First-principles data

the reaction MoI2* → MoI* + I* on Si-terminated Mo3Si(110); harmonic transition-state theory on r²SCAN+rVV10//rev-vdW-DF2 (remark: the same calculation in rev-vdW-DF2 missed its lab check on barriers); log10 k_fwd (s⁻¹) at 200 °C: 6.9; log10 k_fwd (s⁻¹) at 300 °C: 7.9; log10 k_fwd (s⁻¹) at 400 °C: 8.6; log10 of the reverse rate coefficient in s⁻¹ per surface site at 300 °C, for unit coverages of the reacting species: 11.9
aqueous half-reaction [Mn(OH)3(H2O)3] + e⁻ ⇌ [Mn(OH)3(H2O)2]⁻ + H2O; r²SCAN-D4/SMD//B3LYP-D4 with 12 explicit outer waters (remark: the method's mean absolute error on like measurements is 0.30 V); standard reduction potential vs. SHE: -0.35 V